First-principles data

zirconium disilicide (Cmcm), C49 structure, axes c < a < b, in tension along [001], other stresses relaxed; r2SCAN (remark: not checked against measurements; approximate; only a few wavevectors were tested); ideal strength (true stress, limited by phonon instability) 17.0 GPa; critical engineering tensile strain εc for the first lattice instability 8.9 %
gallium antimonide (F-43m), tensile loading in the [111] direction, uniaxial stress state; r2SCAN (remark: not checked against measurements; approximate; only a few wavevectors were tested); ideal strength (true stress, limited by phonon instability) 9.83 GPa; critical engineering tensile strain εc for the first lattice instability 14.7 %
Ni3Al (Pm-3m), L12 structure, in shear on (111) along [-1-12], other stresses relaxed; PBEsol (remark: not checked against measurements; approximate; only a few wavevectors were tested); true stress at the onset of the first instability (elastic) 11.5 GPa; γ_eng at first instability 14.1 %
titanium aluminide (P4/mmm), L1₀, uniaxial compressive stress along [110], all other stress components zero; r2SCAN (remark: not checked against measurements; approximate; only a few wavevectors were tested); true stress at the onset of the first instability (elastic) 30.2 GPa; nominal compressive strain at the onset of instability 12.1 %
copper(I) iodide (F-43m), tensile loading in the [100] direction, uniaxial stress state; r2SCAN (remark: not checked against measurements; approximate; only a few wavevectors were tested); ideal strength (true stress, limited by phonon instability) 9.25 GPa; critical engineering tensile strain εc for the first lattice instability 28.1 %